HSE06 with spin–orbit coupling gives electrons in the conduction band of Mg4SeTe3 [No. 115] a maximum PF/τ at 600 K with a Seebeck coefficient of at least 100 μV/K in magnitude of 5.1 ×10¹⁰ W/(m K² s) and a maximum PF/τ at 900 K with a Seebeck coefficient of at least 100 μV/K in magnitude of 10 ×10¹⁰ W/(m K² s).